DFT results

V5CoSi2 (P-4m2), +3.6% uniaxial strain along [110]
functional: LDA
N(E) within ~0.2 eV of EF: 0.789 states/eV per atom

cubic MoMnOsZn (No. 216)
functional: TM
N(E) within ~0.2 eV of EF: 0.678 states/eV per atom
mean Fermi speed: 2.603 10⁵ m/s
spin polarization near the Fermi level: -78.23 %
largest local spin magnetic moment μ_spin: 1.162 μB

orthorhombic BaIrBi2 (No. 63)
functional: optPBE-vdW
N(E) within ~0.2 eV of EF: 0.493 states/eV per atom

1T-VSe2, at 1 gigapascals
functional: AM05+SOC
N(E) within ~0.2 eV of EF: 0.614 states/eV per atom
largest local spin magnetic moment μ_spin: 0.666 μB
magnitude of the largest atomic orbital magnetic moment: 0.007 μB

CsKMgPb (Ama2)
functional: GGA-PBEsol
N(E) within ~0.2 eV of EF: 0.404 states/eV per atom
Voigt–Reuss–Hill shear modulus: 5.44 GPa
polycrystalline Young's modulus (Hill): 14.14 GPa
total-energy difference E − E_P21/m: 6.97 meV atom⁻¹
Poisson's ratio νH in the Hill approximation: 0.299
longitudinal wave speed cL in a polycrystal: 2.213 km s⁻¹

cubic AsS (No. 216)
functional: r²SCAN
N(E) within ~0.2 eV of EF: 0.602 states/eV per atom
mean Fermi speed: 7.307 10⁵ m/s

trigonal HfV2SiC4 (No. 156)
functional: AM05
N(E) within ~0.2 eV of EF: 0.662 states/eV per atom

RuAg2CuO4 (P2/m), on the lattice of FeAg2CuO4
functional: GGA-PBEsol
N(E) within ~0.2 eV of EF: 0.475 states/eV per atom
spin polarization near the Fermi level: 1.49 %
largest local spin magnetic moment μ_spin: 1.052 μB

tetragonal VNi3Se4 (No. 111), +2% biaxial strain parallel to (001)
functional: HSE06
N(E) within ~0.2 eV of EF: 0.743 states/eV per atom
elastic strain energy: 2.839 meV atom⁻¹
mean in-plane stress σ∥ (positive = tensile): 0.954 GPa

tetragonal Hg2Mg2S3Te (No. 99), at the lattice parameters of Hg2Cd2S3Te
functional: GGA-PBEsol
N(E) within ~0.2 eV of EF: 0.188 states/eV per atom

tetragonal Ti4CrFe3 (No. 123)
functional: r²SCAN-L
N(E) within ~0.2 eV of EF: 0.658 states/eV per atom

hexagonal LaGe3 (No. 194), at the lattice parameters of EuGe3
functional: PBEsol+SOC
remark: doubtful
N(E) within ~0.2 eV of EF: 0.365 states/eV per atom

trigonal VTi2Si2C5 (No. 156)
functional: HSE06
N(E) within ~0.2 eV of EF: 0.200 states/eV per atom
spin polarization near the Fermi level: 79.26 %
largest local spin magnetic moment μ_spin: 0.438 μB

orthorhombic V4CuNi3 (No. 42), +0.75% biaxial strain parallel to (001)
functional: r²SCAN
N(E) within ~0.2 eV of EF: 1.113 states/eV per atom
elastic strain energy: 1.455 meV atom⁻¹
mean in-plane stress σ∥ (positive = tensile): 2.708 GPa

rhombohedral Cu5Sn (No. 155), +0.75% shear deformation between [1-100] and [0001]
functional: GGA-PBEsol
N(E) within ~0.2 eV of EF: 0.279 states/eV per atom
elastic strain energy: 0.121 meV atom⁻¹
shear stress component: 0.384 GPa

NbIr (P4/mmm)
functional: mBEEF
N(E) within ~0.2 eV of EF: 0.746 states/eV per atom
mean Fermi speed: 6.572 10⁵ m/s

LuRu2BP (Cmcm)
functional: GGA-PBEsol
N(E) within ~0.2 eV of EF: 0.443 states/eV per atom
Voigt–Reuss–Hill shear modulus: 73.06 GPa
polycrystalline Young's modulus (Hill): 195.8 GPa
Poisson's ratio νH in the Hill approximation: 0.340
longitudinal wave speed cL in a polycrystal: 5.576 km s⁻¹
transverse sound velocity vt of the polycrystalline aggregate: 2.745 km s⁻¹

tetragonal Ni7GaAs2 (No. 139)
functional: GGA-PBEsol
N(E) within ~0.2 eV of EF: 0.457 states/eV per atom

tetragonal CoPd4In5 (No. 123)
functional: LDA
N(E) within ~0.2 eV of EF: 0.424 states/eV per atom
spin polarization near the Fermi level: -5.30 %
largest local spin magnetic moment μ_spin: 0.621 μB

Ti5WMn4 (P4/mmm), at 16 GPa
functional: LDA
N(E) within ~0.2 eV of EF: 1.030 states/eV per atom

orthorhombic Ca2GdIr (No. 63)
functional: r²SCAN+SOC
N(E) within ~0.2 eV of EF: 0.600 states/eV per atom
largest local spin magnetic moment μ_spin: 6.884 μB
magnitude of the largest atomic orbital magnetic moment: 0.022 μB

Ta3Cr2 (I4/mmm)
functional: HLE17
N(E) within ~0.2 eV of EF: 1.076 states/eV per atom

tetragonal BaMgPb (No. 129)
functional: HSE06
N(E) within ~0.2 eV of EF: 0.087 states/eV per atom
Voigt–Reuss–Hill shear modulus: 20.95 GPa
polycrystalline Young's modulus (Hill): 50.91 GPa
c11: 63.36 GPa
c12: 12.26 GPa
c13: 18.29 GPa

orthorhombic V2CuGa (No. 40)
functional: AM05
N(E) within ~0.2 eV of EF: 0.938 states/eV per atom

orthorhombic EuPtAl2 (No. 63)
functional: GGA-PBEsol
N(E) within ~0.2 eV of EF: 1.673 states/eV per atom
spin polarization near the Fermi level: 71.58 %
Voigt–Reuss–Hill shear modulus: 39.33 GPa
polycrystalline Young's modulus (Hill): 99.13 GPa
largest local spin magnetic moment μ_spin: 6.710 μB
Poisson's ratio νH in the Hill approximation: 0.260

orthorhombic RuPd4IrSi3 (No. 38)
functional: HSE06
N(E) within ~0.2 eV of EF: 0.370 states/eV per atom

Zr4RuAlC2 (P-6m2), at 12 GPa
functional: r²SCAN
N(E) within ~0.2 eV of EF: 0.566 states/eV per atom

trigonal Ti6Y2N (No. 164), at 1.5 gigapascals
functional: r²SCAN
N(E) within ~0.2 eV of EF: 0.986 states/eV per atom

hexagonal Co4InNi (No. 187)
functional: GGA-PBEsol
N(E) within ~0.2 eV of EF: 0.941 states/eV per atom
spin polarization near the Fermi level: -60.85 %
largest local spin magnetic moment μ_spin: 1.747 μB
magneto-crystalline anisotropy energy per atom (positive values indicate an easy axis): 0.054 meV atom⁻¹
magnetocrystalline anisotropy constant K (K > 0 for an easy axis): 0.712 MJ/m³
atomic orbital magnetic moment (most magnetic element): 0.083 μB

monoclinic Cu2Ni3Sn2 (No. 12), -1.5% biaxial strain parallel to (001)
functional: GGA-PBEsol
N(E) within ~0.2 eV of EF: 0.573 states/eV per atom
elastic strain energy: 3.436 meV atom⁻¹
mean in-plane stress σ∥ (positive = tensile): -2.289 GPa

monoclinic Li5RhO4 (No. 12)
functional: PBEsol+SOC
N(E) within ~0.2 eV of EF: 0.479 states/eV per atom
largest local spin magnetic moment μ_spin: 1.248 μB
magnitude of the largest atomic orbital magnetic moment: 0.194 μB

zinc-blende TaN (F-43m)
functional: r²SCAN
N(E) within ~0.2 eV of EF: 0.625 states/eV per atom
mean Fermi speed: 4.098 10⁵ m/s
total energy with respect to the WC structure type: 510.0 meV atom⁻¹